Computed values

Within optB86b-vdW on r2SCAN geometries, dissolved Rh in trigonal V2N (space group P-31m, No. 162) (rich limits set by the pure elements or spontaneous vacancies, ignoring other compounds) (remark: the same calculation in r2SCAN missed its lab check) is found to have an equilibrium activation energy Q for diffusion via V vacancies in the V-rich limit, measured from its lowest-energy site of 5.11 eV and an equilibrium activation energy for diffusion by the V vacancy mechanism, relative to its most stable site (N-rich limit) of 3.47 eV.